DFT results

* Al6P5Sb (space group C2): HSE shortest nearest-neighbor distance 2.368 Å
* orthorhombic Au1 Sb1 (space group No. 62), (010) facet, d_slab = 7.6 Å: r²SCAN calculated VBM–CBM gap 0.00 eV
* orthorhombic As4 Cu1 Pd1 Sr2 (space group No. 38): GGA-PBEsol (remark: doubtful) electronic DOS in a window of about ±0.2 eV centered on the Fermi energy 0.370 states/eV per atom
* hexagonal Al3 Co1 Hf2 (space group No. 194): HSE electronic DOS in a window of about ±0.4 eV centered on the Fermi energy 0.436 states/eV per atom, electron spin polarization in an energy window around EF 15.15 %, highest spin magnetic moment among all atomic sites 1.725 μ_B
* tetragonal Ga2 La1 Ni1 Rh1 (space group No. 129): BEEF-vdW calculated VBM–CBM gap 0.00 eV
* hexagonal K1 Sb1 Zn1 (space group No. 194), (11-20) facet, d_slab = 9.0 Å: GAM electron affinity 2.78 eV
* monoclinic Cl2 Cs1 Cu2 I1 (space group No. 11), neutral I_i defect, 24-atom simulation cell: r²SCAN net μ_spin per cell 1 μ_B, highest spin magnetic moment among all atomic sites 0.270 μ_B
* orthorhombic Sc3 Te4 (space group No. 55): HSE electronic DOS in a window of about ±0.4 eV centered on the Fermi energy 0.274 states/eV per atom
* CdHgZnTe3 (space group P3m1), (11-20) surface, 9.0 Å film: DFT-LDA (remark: doubtful: it includes the strain energy of another functional's geometry) γ_surf 0.29 J/m2
* CoNi4Cu3 (space group P2/m), neutral N interstitial, 32-atom cell, from the pure elements: r²SCAN E_f 0.47 eV
* Sr2TeBr2 (space group R-3m), sheet, 3 layers: r²SCAN+D3(BJ) electron affinity 2.85 eV
* In3Te4 (space group R-3m), Cl substituting for Te (3-fold site), 1 in 16: DFT-LDA (remark: doubtful) electronic DOS in a window of about ±0.4 eV centered on the Fermi energy 0.274 states/eV per atom
* monoclinic lutetium orthotantalate (space group No. 12), N_O defect (next to 1 Lu and 2 Ta), 1/24 substitution: GGA-PBEsol ΔE_sub 5.52 eV
* tetragonal Ca2 Ga3 Pd4 Sn1 (space group No. 115): r²SCAN electronic DOS in a window of about ±0.4 eV centered on the Fermi energy 0.451 states/eV per atom
* monoclinic Ba4 Ca1 Ge4 Mg3 (space group No. 6): r²SCAN ΔHf -0.61 eV per atom
* orthorhombic Co3 Fe2 Mn1 (space group No. 65), (010) facet, d_slab = 4.0 Å: PBEsol+SOC electronic DOS in a window of about ±0.2 eV centered on the Fermi energy 1.016 states/eV per atom, highest spin magnetic moment among all atomic sites 3.133 μ_B, largest absolute orbital contribution to an atom's magnetic moment 0.077 μ_B